Calculated properties

Within r²SCAN, orthorhombic Ag$_{2}$CdGeS$_{4}$ (space group Pmn2$_{1}$, no. 31) is found to have an onset of strong absorption (10 per μm) of 2.744 eV, a reflectance at 589 nm of 21.79 %, a refractive index at 589 nm of 2.734, a refractive index at 193 nm of 2.313 and an extinction coefficient at 193 nm of 1.554. NaLiRaSnSe4 (space group I-4) was studied in GGA-PBEsol, where its onset of strong absorption (10 per μm) equals 2.459 eV, its reflectance at 589 nm equals 26.47 %, its refractive index at 589 nm equals 3.114, its extinction coefficient at 589 nm equals 0.127, its refractive index at 193 nm equals 1.697 and its extinction coefficient at 193 nm equals 2.005. Within LDA, AlGeP (space group P3m1) is found to have an onset of strong absorption (10 per μm) of 2.187 eV, a reflectance at 589 nm of 38.26 %, a refractive index at 589 nm of 4.209, an extinction coefficient at 589 nm of 0.369, a refractive index at 193 nm of 1.087 and an extinction coefficient at 193 nm of 2.637. monoclinic RuAg$_{2}$O$_{2}$F$_{4}$ (space group C2/m, no. 12) was studied in r²SCAN, where its onset of strong absorption (10 per μm) equals 1.124 eV, its reflectance at 589 nm equals 45.90 %, its refractive index at 589 nm equals 2.023, its extinction coefficient at 589 nm equals 2.412, its refractive index at 193 nm equals 1.820 and its extinction coefficient at 193 nm equals 0.775. Pb2GeO4 (space group I4/mmm) (on the lattice of Ca2GeO4) was studied in HSE, where its onset of strong absorption (10 per μm) equals 3.514 eV, its reflectance at 589 nm equals 18.10 %, its refractive index at 589 nm equals 2.481, its extinction coefficient at 589 nm equals 0.000, its refractive index at 193 nm equals 2.739 and its extinction coefficient at 193 nm equals 0.894. tetragonal Zr$_{2}$Pd$_{2}$InP (space group I$\bar{4}$2d, no. 122) was studied in HSE, where its onset of strong absorption (10 per μm) equals 1.448 eV, its reflectance at 589 nm equals 49.18 %, its refractive index at 589 nm equals 4.904, its extinction coefficient at 589 nm equals 1.934, its refractive index at 193 nm equals 1.890 and its extinction coefficient at 193 nm equals 2.402. Within MGGAC, monoclinic Hf$_{2}$TeSeH$_{2}$Br$_{2}$ (space group Pm, no. 6) is found to have an onset of strong absorption (10 per μm) of 2.560 eV, a reflectance at 589 nm of 25.38 %, a refractive index at 589 nm of 3.030, an extinction coefficient at 589 nm of 0.001, a refractive index at 193 nm of 1.941 and an extinction coefficient at 193 nm of 1.736. orthorhombic B$_{4}$BiAsSb$_{2}$ (space group Amm2, no. 38) was studied in HSE, where its onset of strong absorption (10 per μm) equals 3.262 eV, its reflectance at 589 nm equals 29.46 %, its refractive index at 589 nm equals 3.374, its extinction coefficient at 589 nm equals 0.028, its refractive index at 193 nm equals 2.384 and its extinction coefficient at 193 nm equals 3.194.